Computed values

We ran HSE06 on r2SCAN geometries on an O atom (bonded to 4 In; to 3 In without the defect; 2.50 Å from the defect) at interstitial H (charge -1; as H on metal; nearest metals In at 1.8 Å, In at 2.0 Å, In at 2.8 Å, In at 3.2 Å and In at 3.3 Å) in amorphous In2O3 (remark: such values missed their lab check; a learned potential made the glass; usually not the lowest form at this charge) and found that its quadrupole coupling C_Q of ¹⁷O is 4.20 MHz.